Crystal & Functional & Remark & Thermochemical threshold energy at 0 K [eV] \\
\hline
dissociative electron attachment to gas-phase WBr3 yielding Br⁻ and WBr2 & ωB97M-V//ωB97X-D3(BJ) & not checked against measurements & 0.49 \\